1. tetragonal Ni2AuIn in #123: HSE06 lowest ω_opt(Γ) (< 0 if imaginary) 99.67 cm⁻¹